Ba₂Ru (P6₃mc)
functional: DFT-PBEsol
volume: 35 Å³/atom

HfSeH₂ (R3̄m), (0001) biaxial strain, ε∥ = -3%, ε⊥ = 0
functional: MACE-MPA-0+D3(BJ) (machine-learned potential)
remark: without LO-TO splitting
top optical phonon: 1467 cm-1

NaBa2AgBr6 (R3)
functional: TASK
remark: doubtful
hole mass (harmonic mean over directions): 3.691 m_e

LaGaTe₂ (Pmc2₁)
functional: HISS
mean electron mass: 0.55 m_e

Ti₃S₂Se₄ (P3m1), biaxial ε∥ = +1%, (0001) plane
functional: optB88-vdW
volume: 22 Å³/atom

CrNb₂CN₂ (Immm), biaxial ε∥ = -3%, (010) plane
functional: DFT-HSE06
volume: 10 Å³/atom

Ga3AlAs2Sb2 (P3m1), -1% biaxial strain in the (11-20) plane
functional: DFT-PBEsol
lattice constant a: 4.134 Å
lattice constant c: 13.54 Å
density: 5.172 g/cm³
mean distance to the nearest neighbour: 2.506 Å
shortest distance from Sb to its first shell of neighbours: 2.579 Å
longest distance from Sb to its first shell of neighbours: 2.638 Å

L21 Cu₂ZnAl (Fm3̄m)
functional: PET-OMat-S (machine-learned potential)
volume: 13 Å³/atom

PbCd₃SeS₃ (Cm)
functional: DFT-PBEsol
calculated band gap: 1.5 eV

InGa₂Al₃N₆ (P3m1)
functional: optB88-vdW
volume: 12 Å³/atom

TaRhNiMn (I4̄m2)
functional: PBEsol+SOC
remark: not the ground state
net moment: 0.8 μB/atom

Rb₂SrSnS₄ (I4̄2m)
functional: DFT-r2SCAN
remark: doubtful
hole mass (harmonic mean over directions): 2.161 m_e

Ba₂ZrPtO₆ (Fm3̄m)
functional: DFT (LDA)
remark: without LO-TO splitting
top optical phonon: 798 cm-1

Cs₂AuAs (Cmcm), biaxial ε∥ = -1.5%, (001) plane
functional: DFT-PBEsol
calculated band gap: 0.7 eV

Y₃Hg₂Ga (P4/mmm)
functional: r2SCAN+D3(BJ)
energy of formation: -0.7 eV/atom

MgCd2Zn5Se8 (P3m1)
functional: DFT-r2SCAN
volume: 25 Å³/atom

In₂Al₃N₅ (R3̄m), uniaxially strained by +1% along [112̄0]
functional: DFT-PBEsol
calculated band gap: 2.2 eV

TiCu2 (Fd-3m)
functional: DFT-PBEsol
volume: 13 Å³/atom

SiGe8C (R3m)
functional: DFT-HSE06
volume: 20 Å³/atom

AlPt₃ (Pm3̄m)
functional: vdW-DF-cx
volume: 15 Å³/atom

ScSi₂NbO₈ (I4̄)
functional: PET-OMat-S+D3(BJ) (machine-learned potential)
bulk modulus: 227 GPa

KTl₂InF₄ (Pm)
functional: DFT-r2SCAN
volume: 21 Å³/atom

Pt₃IrSi₂ (Cm)
functional: optB86b-vdW
density of states within about 0.2 eV of the Fermi level: 0.187 states/eV per atom

LiBaBO₃ (C2/m)
functional: DFT-HSE06
mean electron mass: 0.61 m_e

In₇Zn₂ (P3̄1m)
functional: DFT-HSE06
volume: 24 Å³/atom

K₂CdPbO₄ (P2/m)
functional: DFT-HSE06
lattice constant a: 5.886 Å
lattice constant b: 3.418 Å
lattice constant c: 6.418 Å
density: 6.230 g/cm³
mean distance to the nearest neighbour: 2.335 Å
β of the conventional cell: 107.6 °

NaBiTi2O6 (R3)
functional: SevenNet-0 (machine-learned potential)
remark: without LO-TO splitting
top optical phonon: 756 cm-1

TlNa₂CuO₂ (I4mm)
functional: DFT-PBEsol
remark: doubtful: the cell is unstable against strain in DFT
elastic constant C11: 78.41 GPa
elastic constant C12: 31.31 GPa
elastic constant C13: 43.20 GPa
elastic constant C33: 76.95 GPa
elastic constant C44: -5.20 GPa

FrOsF6 (R-3)
functional: DFT-r2SCAN
volume: 19 Å³/atom

In₃Ga₃S₃Te₂Se (P31m)
functional: r2SCAN+D3(BJ)
remark: doubtful
hole mass (harmonic mean over directions): 1.039 m_e

TiZnSi (Cmcm)
functional: r2SCAN+SOC
density of states within about 0.2 eV of the Fermi level: 0.584 states/eV per atom

HfZrPd2Cu2Al2 (P-4m2)
functional: r2SCAN+SOC
energy of formation: -0.6 eV/atom